* tetragonal HfTi₄In₃ (space group #123): r2SCAN (remark: With all its spins parallel, the crystal lies 5.6 meV per spin above this order in r2SCAN, which is far less than in the model. So its spins don't follow the model, and none of these values can be relied on) Curie Weiss temperature -114 K
* YFeO4 (space group I41/amd): r²SCAN+U Curie Weiss temperature 135 K